Computed values

orthorhombic Ba1 Cu1 La1 S1 Se2 (Cmcm, #63)
functional: r²SCAN+rVV10
one-dimensional rms displacement of Ba atoms at 0 K: 0.041 angstrom
one-dimensional rms displacement of La atoms at 0 K: 0.036 angstrom
one-dimensional rms displacement of Cu atoms at 0 K: 0.057 angstrom
one-dimensional rms displacement of Se atoms at 0 K: 0.043 angstrom
one-dimensional rms displacement of S atoms at 0 K: 0.052 angstrom

orthorhombic Mn1 O1 Se1 (Pnma, #62)
functional: r²SCAN+rVV10
one-dimensional rms displacement of Mn atoms at 0 K: 0.040 angstrom
one-dimensional rms displacement of O atoms at 0 K: 0.055 angstrom
one-dimensional rms displacement of Se atoms at 0 K: 0.040 angstrom

monoclinic Ag1 La2 S4 (P2₁/c, #14)
functional: r²SCAN
one-dimensional rms displacement of Ag atoms at 0 K: 0.052 angstrom
one-dimensional rms displacement of La atoms at 0 K: 0.038 angstrom
one-dimensional rms displacement of S atoms at 0 K: 0.055 angstrom

CaSbAsO6 (P-31c)
functional: r²SCAN
one-dimensional rms displacement of Ca atoms at 0 K: 0.048 angstrom
one-dimensional rms displacement of Sb atoms at 0 K: 0.030 angstrom
one-dimensional rms displacement of As atoms at 0 K: 0.033 angstrom
one-dimensional rms displacement of O atoms at 0 K: 0.053 angstrom